At the PBEsol (partly with r²SCAN force constants) + T-matrix level, Ge substituting for C (Ge(C)) in 4H-SiC (polytype 4H, site C_h, charge state 0) (remark: not checked against measurements) shows a frequency of resonant phonon scattering of 4.9 THz.